DFT results

Q: What does LAK on r²SCAN geometries give for an O atom (bonded to 3 In and 1 Ga; 2.56 Å from the defect) at an O vacancy holding two H (charge +2; as one H on metal and a hydroxyl; the missing O was bonded to 4 In; nearest metals In at 2.1 Å, In at 2.2 Å, In at 2.5 Å, In at 2.6 Å and Ga at 3.6 Å) in a-In-Ga-O (cation ratio In:Ga = 2:1) (remark: such values missed their lab check; a learned potential made the glass; the sign means little, as η is near 1)?
A: The C_Q(¹⁷O) is -1.75 MHz.

Q: What does r²SCAN on HSE06 geometries give for the (Hf_Si + Cu_i) complex in quartz (silica) (P3221) (charge +2, spin 1/2, about C1 symmetry, nucleus: O with 1 Si at 1.65 Å, 1 Hf at 2.00 Å and 1 Cu at 2.08 Å, 2.08 Å from the atom with the most spin) (remark: in a test radical the isotropic part was over 25% off the all-electron value)?
A: The isotropic ¹⁷O HFCC is -37.7 MHz and the electron–nuclear dipolar coupling constant T for ¹⁷O (A∥ = A_iso + 2T) is -12.7 MHz.

Q: What does r²SCAN on HSE06 geometries give for the (C_Si + Mg_Si) complex in beta-silicon nitride (P63/m) (charge -1, spin 1/2, about C1 symmetry, nucleus: Si with 4 N at 1.68 to 1.75 Å, 3.25 Å from the atom with the most spin) (remark: the isotropic part lacks core polarization)?
A: The Fermi-contact hyperfine coupling a for silicon-29 is 13.2 MHz and the anisotropic HF interaction constant b for ²⁹Si (defined by A∥ = a + 2b) is -0.69 MHz.

Task: estimate the r²SCAN+rVV10//rev-vdW-DF2 result for the overall reaction 5 Ti[N(CH3)2]4(g) + 4 SiCl4(g) → Ti5Si4(s) + 20 CH3NCH2(g) + 2 H2(g) + 16 HCl(g) (remark: this method missed its lab check, putting depositions too far uphill).
Answer: reaction energy (electronic) 41.35 eV, Gibbs reaction energy at 200 °C, all gases at 1 bar each 17.95 eV, Gibbs reaction energy at 300 °C, all gases at 1 bar each 13.76 eV and Gibbs reaction energy at 400 °C, all gases at 1 bar each 9.56 eV

Q: What does r²SCAN+rVV10 with HSE06 band edges give for Ir on Ge's site in cristobalite-like GeSe2 (I-42d) (in the growth that favours it most, with chemical potentials relative to the elements of -1.35 eV for Ir and -0.9 eV for Ge) (remark: an unsure finite-size correction; not checked against measurements)?
A: The defect formation energy of the -4 charge state for EF at the valence band edge is 10.04 eV and the defect formation energy of the -5 charge state for EF at the valence band edge is 12.57 eV.

Q: What does r²SCAN give for an In atom (bonded to 6 O; 3.79 Å from the defect) at an O vacancy holding one H (charge -1; as H on metal; the missing O was bonded to 3 In; nearest metals In at 1.8 Å, In at 2.1 Å, In at 2.7 Å, In at 3.5 Å and In at 3.6 Å) in a-In-Zn-O (cation ratio In:Zn = 2:1) (remark: not checked against measurements; a learned potential made the glass; it may ionize in a larger cell; metals trap two of the electrons, and in HSE06 such forms are almost never as stable as charge +1; without the cell's charged background, about 0.2 eV higher per unit of positive charge; with the core hole its sign may differ)?
A: The In 1s binding energy shift in the initial-state approximation, relative to the In mean in the pristine film is 0.11 eV and the initial-state contribution to the In 1s binding energy shift, referenced to the same atom with no defect present is -0.04 eV.

Q: What does ωB97M-V/SMD//B3LYP-D4 give for the aqueous cleavage of the Si-H bond of Si(OSiH3)(SiH3)2-H (a cluster model of silicon's native oxide) by acid hydrolysis with H3O⁺ (3 further explicit waters, etchant at 1 mol/L, direct path with no adduct) (remark: this method missed its lab check; probably too high, as the hydronium must stay beside the bond)?
A: The Gibbs free energy of association of the separated reactants into the reactant complex at 25 °C is 42.8 kJ mol⁻¹ and the Gibbs energy ΔG of the post-reactive complex relative to the reactants at infinite separation (25 °C) is -23.7 kJ mol⁻¹.

Task: estimate the r²SCAN+rVV10 result for polar orthorhombic (Pca21) Hf0.5Zr0.5O2 with Al on 6.25% of the cation sites, Ti on 3.12% of the cation sites and compensating vacancies on 1.56% of the O sites (stress-free, one quasi-random Zr15Hf14Al2TiO63 cell, uniform polarization reversal with oxygen crossing the cation planes, through Pbcm).
Answer: average relative displacement of anions and cations on polarization reversal 0.783 angstrom and mean effective charge of an anion over its switching displacement -2.02 e

Q: What does r²SCAN give for Rh (fcc) sigma-7 (321)[-111] symmetric tilt grain boundary with Sn solute (most favorable segregation site, 1 solute per 0.81 nm²)?
A: The minimum Sn-Rh distance from the solute is 2.55 angstrom, the Q_Bader(Sn solute) is 0.89 e and the Voronoi polyhedral volume of the Sn solute atom is 16.0 Å³.

Task: estimate the PBEsol on r²SCAN geometries result for vacancy-assisted tin migration in titanium nitride (TiN) (Fm-3m) (N-site substitutional–vacancy pair, vacancy also on the N site) (remark: not checked against measurements; activation energies built on it missed their lab check).
Answer: migration barrier in all three dimensions 3.10 eV and maximum saddle-point energy of the dopant-moving jumps, with the lowest dopant–vacancy pair as zero 1.74 eV

Q: What does r²SCAN+rVV10 give for the (10-10) surface of α (corundum, R-3c) Ga2O3 (bare, most favorable termination located) (remark: not checked against measurements)?
A: The surface formation energy is 2.03 J/m².

Q: What does r²SCAN+rVV10 with HSE06 band edges + a hydrogenic model with r²SCAN's band mass give for the point defect Li_i in ordered Ga0.5Al0.5Sb (P-4m2) (ordered phase of the alloy, optimal growth conditions for incorporation, Li chemical potential -0.88 eV relative to its elemental reference) (remark: a lower state may be missing; not checked against measurements)?
A: The defect formation energy of the 0 charge state for EF at the valence band edge is 0.94 eV.

Q: What does r²SCAN give for the point defect Ni_Hf in hafnon (hafnium silicate) (total magnetization (μB): 3 for q = -1, 2 for q = -2) (remark: a real capture probably passes through an excited state; such barriers missed their lab check, and real ones can be far lower)?
A: The Marcus barrier for hole capture in charge state -2 is 0.05 eV.

Task: estimate the PBEsol ΔSCF on r²SCAN+rVV10 geometries result for a surface Hf atom (bonded to 6 O, and to As of the adsorbate; 1.1 Å below the adsorbate-free surface's top heavy atom) beside intact adsorbed AsH3 on hydroxylated (001) face of monoclinic-phase HfO2 bearing 7.6 bridging OH groups per square nanometer (coverage = 0.95/nm2) (remark: its lab check passed, but had no case like this; less sure for a transition metal in a compound).
Answer: Hf 4f7/2 BE shift from the substrate signal -0.03 eV

Q: What does DD-r²SCAN give for the (Y_Al + Zn_Al) complex in w-aluminum nitride (ground-state structure at each charge state q) (remark: its two charges lie on unlike sites or axes; not checked against measurements)?
A: The (-1/0) charge transition level above the VBM is 1.58 eV, the pressure coefficient of ε(0/-1) − EV is 6 meV/GPa and the pressure coefficient of the depth of the (0/-1) charge transition level below the conduction band edge is 38 meV/GPa.

Q: What does rev-vdW-DF2 give for an ordered monolayer of the amine C8H19N (R-NH2 → RNH2*, R = octyl) on bare GaN(10-10) (3.04 molecules per nm², 1 per cell) (remark: protons moved, so the layer isn't quite the equation's product)?
A: The number of gauche dihedrals in the tail chains is 0 per cell, the average number of bonds to the surface is 1 per molecule and the adsorbate–substrate bond distance r(N–Ga) is 1.90 angstrom.